alpha-quartz SiO2 [P3221], N on O's site next to S on O's site, charge 0, spin 1/2, about C1 symmetry, nucleus: O with 2 Si at 1.61 to 1.62 Å, 2.62 Å from the atom with the most spin / DD-PBE0 on HSE06 geometries / ¹⁷O isotropic hyperfine coupling constant: -4.52 MHz / anisotropic part b of the ¹⁷O hyperfine interaction (A∥ = a_iso + 2b): -6.39 MHz / CQ(¹⁷O): -5.13 MHz / ∫(ρ↑ − ρ↓) dV over the atom's Voronoi cell: 0.032 electrons
amorphous Al₂O₃ with fluorine, reconstructed, one impact of a neutral 15 eV Ar atom, polar angle 0°, aim 0.1 Å from highest Al, trajectory clearing F at 1.3 Å above the top by 0.84 Å and Al at the top by 0.10 Å, T_slab = 0 K / PBEsol on r²SCAN geometries (remark: not checked against measurements; one trajectory, not a mean; a learned potential made the glass) / reaction energy for initial slab + free projectile → relaxed slab + outgoing species at rest: 1.29 eV
polar orthorhombic (Pca21) Hf0.75Zr0.25O2 with Si on 6.25% of the cation sites, stress-free, one quasi-random Hf23Zr7Si2O64 cell / r2SCAN meta-GGA (remark: not checked against measurements) / average high-frequency dielectric constant ε∞: 4.68
GaN [P63mc], S on N's site at the perfect basal screw dislocation, Burgers vector 1/3⟨11-20⟩, line along ⟨11-20⟩, core structure: shuffle set, in the middle of a six-membered ring, one defect per 12.7 Å of line / HSE06 on r²SCAN geometries (remark: the same calculation in r2SCAN missed its lab check in Si) / binding energy to the dislocation (positive = attractive) at a Fermi level 0.16 eV above the VBM: 0.98 eV / binding energy to the dislocation (positive = attractive) at a Fermi level 2.98 eV above the VBM: 0.98 eV
2H-aluminium nitride, (B_Al–Nᵢ) defect complex, charge +1, spin 1, about Cs symmetry, nucleus: Al with 4 N at 1.84 to 1.89 Å, 2.66 Å from the atom with the most spin, mean of 2 alike / DD-PBE0 on HSE06 geometries (remark: the ground state is unsure) / e²qQ/h of ²⁷Al: 12.4 MHz / ∫(ρ↑ − ρ↓) dV over the atom's Voronoi cell: 0.028 electrons
hydroxylated m-HfO₂(-111) surface with terminal OH, bridging OH and H₂O coverages of 2.3, 2.3 and 2.3 nm⁻², C atom (bonded to O and 2 C; one of 2 alike) of intact adsorbed acetylacetone (enol), coverage 0.76 × 10¹⁴ cm⁻² / PBEsol ΔSCF on r²SCAN+rVV10 geometries (remark: its lab check passed, but had no case like this; at best metastable, as a reacted form is lower; less sure, as electrons probably drifted into a level that the hole pulls down) / binding energy Eb of the carbon 1s level with respect to the vacuum level of the surface without adsorbates (calibrated to one measured line): 292.68 eV
amorphous InGaZnO4 of low density (5.53 g/cm³), Zn atom (bonded to 4 O; 2.56 Å from the defect) at an O vacancy with one H 2.2 Å away (charge -1; as H on metal; the missing O was bonded to 2 In and 1 Ga; the metals nearest to the vacant site are In at 1.4 Å, In at 1.9 Å, Ga at 2.9 Å, Zn at 3.0 Å and Ga at 3.1 Å) / r2SCAN meta-GGA (remark: such values missed their lab check; a learned potential made the glass; it may ionize in a larger cell; metals trap two of the electrons, and in HSE06 such forms are almost never as stable as charge +1) / ⁶⁷Zn quadrupolar coupling constant C_Q: 26.3 MHz / quadrupolar asymmetry parameter ηQ: 0.15
PtAl2 [Fm-3m], Ti on Pt's site / r2SCAN meta-GGA / Bader charge on Ti: 0.51 e / Ti site moment, m(Ti): 0 μ_B / Ω_rel: 5.9 Å³ / shortest titanium-aluminum distance: 2.64 angstrom
tetragonal tin(IV) oxide [P4₂/mnm], rutile-type, (010)[001] shear, all other stress components relaxed / RPBE / shear component of the Cauchy stress at an imposed shear strain of 42%: 17.4 GPa / shear component of the Cauchy stress at an imposed shear strain of 45.5%: 13.9 GPa
Ru [P63/mmc], Ti-S pair (Ti on Ru's site and S on Ru's site), 96-site supercell, 2.62 Å apart, on lattice sites 2.65 Å apart, sharing 1 host neighbour / r2SCAN meta-GGA (remark: this method missed its lab check on indium's pairs in Cu and Ag) / pair binding energy (positive when binding is favorable): 0.295 eV
equilibrium [As(C₃H₂O₄)(OH)₄]⁻ ⇌ [AsO₂(C₃H₂O₄)(OH)]²⁻ + H₂O + H⁺ in aqueous solution, ligand, in any protonation state: malonate / LC-ωPBE-D3(BJ)/SMD//B3LYP-D4 with no outer waters and a literature proton hydration energy (remark: the same calculation in ωB97M-V/SMD missed its lab check; the method's mean absolute error on like measurements is 4.1 log units) / pK_a at 25 °C: 7.8
IrSi [Pnma], interstitial Ti / RPBE on r²SCAN geometries (remark: not checked against measurements; it pushes an atom of Ir off its site) / dissolution energy of Ti, referenced to bulk Ti: 0.92 eV
HfSiO4 [I41/amd], P on Si's site next to a vacancy of Hf, charge -3, C2v symmetry, local vibrational mode: the highest of 2 / RPBE at r²SCAN's lattice (remark: its lab check passed, but had no case like this) / vibrational frequency in the harmonic approximation: 1196 1/cm
β-Ga2O3 [C2/m], Sr on Ga's site, octahedral Ga site, charge -1, no free-carrier scattering, 1e20 defects/cm³, averaged over directions / r²SCAN + T-matrix and Boltzmann transport (remark: this method missed its lab check on dopants that give free carriers) / κL (300 K, defect mass perturbation only): 18.6 W m-1 K-1
amorphous GeO2, one H2O molecule / rev-vdW-DF2 on r²SCAN+rVV10 geometries (remark: not checked against measurements; a learned potential made the glass; in some cells what the saddle joins is unconfirmed, or one of the path's saddles is unconfirmed, so the barrier may be too low, or a lower path may be missing, or the gas only turns or shifts at the saddle) / median permeation barrier over 5 cells (highest point on the lowest-barrier path through the glass, relative to the free gas): 0.00 eV / median percolation barrier for diffusion through 5 glass cells, each measured from its deepest site: 0.78 eV
In-Zn-O in the amorphous phase (In:Zn at. ratio 1:1), O atom (bonded to 2 In and 1 Zn; to 3 In and 1 Zn without the defect; 2.42 Å from the defect) at an O vacancy (charge +2; the missing O was bonded to 3 In and 1 Zn; nearest metals In at 2.0 Å, Zn at 2.2 Å, In at 2.4 Å, In at 2.5 Å and In at 3.5 Å) / r2SCAN meta-GGA (remark: not checked against measurements; a learned potential made the glass; without the cell's charged background, about 0.2 eV higher per unit of positive charge; with the core hole its sign may differ) / O 1s binding energy shift without final-state effects, relative to the O average in the defect-free film: -0.08 eV / ΔEB(O 1s, initial state) with respect to the same site in the defect-free cell: 0.14 eV
GaSb (space group F-43m) doped with 2.7×10²⁰ cm⁻³ Ge occupying 1.56% of the Ga sublattice, ordered doping with neutral centers, lattice parameters constrained to undoped r2SCAN+rVV10 values, excluding spin-orbit coupling / r2SCAN meta-GGA (remark: the same calculation in HSE06 missed its lab check; the sampled k-points may miss some valleys) / upward shift of the absorption onset energy (pristine host, same electron density, uniform neutralising background): 0.454 eV / electron optical mass in the jellium-doped pure host at equal carrier density: 0.152 m_e / bare free-carrier plasmon energy of the impurity-free host with the same number of added electrons in jellium: 1.58 eV
amorphous SiO2 with one OH group to six Si (modelled as Si36O75H6), reaction Si-OH + H2S → Si-SH + H2O of one molecule with one Si-OH bond, at one 1.61 Å bond picked for a low transition state, with the attacked Si bonded to 4 O, and the leaving O to 1 H and 1 Si at an angle of 119° to the bond, at the transition state / r²SCAN+rVV10 (remark: the glass is a bond-switching model; the highest of 2 saddles) / net charge on the attacked Si by Bader partitioning: 3.19 e / leaving O Bader charge: -1.42 e / atoms-in-molecules (AIM) net charge of the molecule's sulfur: -0.49 e / QTAIM charge of the transferred H atom: 0.58 e
Ga_Hf defect near the interface between amorphous HfO₂ and the amorphous InGaZn₄O₇ beneath it, interface 2, depth 0.4 Å into a-HfO₂, 7 oxygen neighbors / HISS (remark: one site in one model; a metastable level in HSE06; involves a charge at which the stack's own anions bond to each other; the same calculation in HSE06 missed its lab check) / (+1/0) charge transition level above the a-InGaZn₄O₇ VBM: 2.50 eV
elemental silicon-I, (Bi_Si–Pt_Si) defect complex, total magnetic moment 0 μB for q = +1 and 1 μB for q = 0 / r2SCAN meta-GGA (remark: the spin is unsure; this method missed its lab check) / (+/0) thermodynamic transition level above the valence band edge: 0.33 eV / (+/0) thermodynamic transition level below the conduction band edge: 0.45 eV
3C-SiC [F-43m], Fe on C's site, charge +3, 3 unpaired electrons, Fe relaxed off the site, like an interstitial beside a vacancy, no free-carrier scattering, 1e20 defects/cm³ / r²SCAN + T-matrix and Boltzmann transport (remark: this method missed its lab check on dopants that give free carriers; the defect's scattering is probably a little low; leaves out scattering by the defect's spin or reorientation; may not be converged in the phonon mesh) / phonon thermal conductivity degradation (T = 300 K): 64 % / thermal resistivity increment ΔW (300 K): 3.5 m K/kW
SiCl₄ on Si-terminated tetragonal MoSi₂(112) in the presence of preadsorbed fluorine (14.5 × 10¹⁴ atoms/cm²), A = 1.24 nm² / rev-vdW-DF2 (remark: the surface itself rearranges; the layer has a lower arrangement that the search missed; may include a further rebuilding of the surface) / q_Bader(ads): 0.05 e / Δφ on adsorption: -0.33 eV / maximum harmonic vibrational wavenumber of the adsorbate: 601 1/cm
shorted capacitor of tetragonal (P4mm) PbTiO₃ (001) on SrO-ended SrRuO₃(001) and under SrO-ended SrMoO₃(001), 17 cation planes thick, ending in TiO2, cubic perovskite SrRuO3 and cubic perovskite SrMoO3 strained to fit the film, abrupt single-domain model, polarized away from the top interface, at the interface that the polarization points toward / r²SCAN+rVV10 (remark: not checked against measurements) / number of contacts per unit area between film Ti and electrode Sr atoms: 26.6 per nm² / minimum d(Ti–Sr) across the interface (film Ti, electrode Sr): 3.44 angstrom / mean contact distance d(Ti_film–Sr_electrode): 3.44 angstrom / number of contacts per unit area between film Pb and electrode Sr atoms: 6.6 per nm² / minimum d(Pb–Sr) across the interface (film Pb, electrode Sr): 3.99 angstrom / mean contact distance d(Pb_film–Sr_electrode): 3.99 angstrom
TiO₂ in the rutile structure with Gd on 1 of the Ti sites and F on 1 of the O sites in 16 formula units, minimum-energy configuration among those examined, no residual stress, sp. gr. Cm, rutile parent-cell axes (a ≤ b) / PBEsol on r²SCAN+rVV10 geometries (remark: not checked against measurements; the rutile cell can't hold a distortion that may lower it) / mean Ti Born charge Z* parallel to a: 5.89 e / average Z*bb(Ti): 5.94 e / Born effective charge along c averaged over all Ti ions: 7.08 e / mean Gd Born charge Z* parallel to a: 3.86 e / average Z*bb(Gd): 4.26 e / Born effective charge along c averaged over all Gd ions: 5.20 e
bare Co(0001), surface Co atom (bonded to 9 Co, and to Ta of the adsorbate; 0.2 Å below the adsorbate-free surface's top heavy atom) beside the adsorbed product of the step TaCl5 → TaCl4* + Cl*, coverage 1.19 per nm² / RPBE ΔSCF on r²SCAN+rVV10 geometries (remark: its lab check passed, but had no case like this; its calibration, in a metal, may not carry over; the product may have lower forms; about the mean of a spin-split line) / EB(Co 2p3/2) (EF = 0, calibrated to one experimental line): 778.62 eV
cubic zinc monoselenide, vacant Se lattice site, charge state +2, free-carrier scattering neglected / r²SCAN + T-matrix and Boltzmann transport (remark: this method missed its lab check on dopants that give free carriers; the defect's scattering is probably a little low; a lower structure may have been missed; this charge state may not be the stable one) / lattice heat conductivity for 1 × 10¹⁷ defects per cubic centimetre at room temperature: 18.2 W m-1 K-1 / κL at room temperature with 1 × 10¹⁸ defects/cm³: 17.9 W m-1 K-1 / κ_lat(300 K) at a defect concentration of 1×10¹⁹ cm⁻³: 16.0 W m-1 K-1 / lattice thermal conductivity (LTC) with 1 × 10^20 defects/cm^3 at room temperature: 9.37 W m-1 K-1 / kL (300 K, defect conc. 1e21 cm⁻³): 3.64 W m-1 K-1
amorphous In-Ga oxide (In:Ga = 1:1), O atom (neighbours Ga at 1.82 Å (which has 4 O), Ga at 1.87 Å (5 O), In at 2.19 Å (5 O); 2.65 Å from the defect) at interstitial H (charge -1; as H on metal; nearest metals In at 1.8 Å, Ga at 2.9 Å, Ga at 3.0 Å, Ga at 3.2 Å and Ga at 3.3 Å) / r2SCAN meta-GGA (remark: such values missed their lab check; a learned potential made the glass; usually not the lowest form at this charge; the sign means little, as η is near 1) / ¹⁷O quadrupolar coupling constant C_Q: 5.64 MHz / quadrupolar asymmetry parameter ηQ: 0.99
β-Si₃N₄(0001) with 6.0 NH₂/nm² and 6.0 NH/nm², band of the scissor of NH2 bonded to Si (3 modes per cell) at the reacting site before the step N-H* + Si(nPr)(OMe)3 → N-Si(nPr)(OMe)2* + MeOH, simulation cell of 1.5 nm² / rev-vdW-DF2 (remark: such values missed their lab check in r2SCAN+rVV10) / intensity-weighted harmonic frequency ΣI_iω_i/ΣI_i: 1480 1/cm
adsorbed Al(CH₃)₂Cl on Al-terminated Ni₂Al₃(10-11) / r²SCAN+rVV10//rev-vdW-DF2 (remark: the same calculation in rev-vdW-DF2 missed its lab check on binding energies) / harmonic-oscillator adsorption free energy at 10 Pa, 200 °C: -0.46 eV / harmonic-oscillator adsorption free energy at 10 Pa, 300 °C: -0.19 eV / harmonic-oscillator adsorption free energy at 10 Pa, 400 °C: 0.09 eV
amorphous 5:1:6 indium-gallium-zinc oxide, Zn atom (bonded to 5 O; to 4 O without the defect; 2.05 Å from the defect) at an O vacancy holding one H (charge +1; as H on metal; the missing O was bonded to 2 In and 2 Zn; nearest metals Zn at 2.0 Å, In at 2.1 Å, In at 2.1 Å, Ga at 3.7 Å and Ga at 3.7 Å) / r2SCAN meta-GGA (remark: such values missed their lab check; a learned potential made the glass; includes a lasting rearrangement of the glass) / ⁶⁷Zn quadrupolar coupling constant C_Q: -26.7 MHz / quadrupolar asymmetry parameter ηQ: 0.80
amorphous In-Ga-Zn oxide (In:Ga:Zn = 1:4:1), In atom (neighbours O at 2.07, 2.17, 2.27, 2.32 and 2.46 Å; H at 1.75 Å; nearest metal Ga at 2.98 Å; 1.75 Å from the defect) at interstitial H (charge -1; as H on metal; nearest metals In at 1.7 Å, Ga at 2.6 Å, In at 2.7 Å, Ga at 2.8 Å and Zn at 2.8 Å) / r2SCAN meta-GGA (remark: not checked against measurements; a learned potential made the glass; usually not the lowest form at this charge; without the cell's charged background, about 0.2 eV higher per unit of positive charge; with the core hole its sign may differ) / In 1s binding energy shift without final-state effects, relative to the In average in the defect-free film: -0.32 eV / ΔEB(In 1s, initial state) with respect to the same site in the defect-free cell: -0.74 eV
In-Zn-O in the amorphous phase (In:Zn at. ratio 5:1), O atom (bonded to 3 In and 1 Zn at 2.07 to 2.29 Å), no defects, quench #4 / r²SCAN with semicore states (remark: such values missed their lab check; a learned potential made the glass) / ¹⁷O quadrupolar coupling constant C_Q: 2.92 MHz